Q: What does r2SCAN+rVV10 give for the ligand transfer F* + Zn(CH3)2 → CH3* + ZnF(CH3), which hands CH3 to a top Al atom (originally bonded to 6 F) on α-AlF3(01-12) at the hexacoordinated surface site (1.92 nm² cell) (remark: the saddle may be that of another motion)?
A: The r(C-Al) at the TS, bond formed is 2.31 Å, the r(Zn-F) at the TS, bond formed is 1.85 Å, the zinc-carbon distance in the transition-state geometry, for the bond that breaks is 3.70 Å, the fluorine-aluminum distance in the transition-state geometry, for the bond that breaks is 1.82 Å and the lower bound for the TS imaginary mode (magnitude) is 132 cm^-1.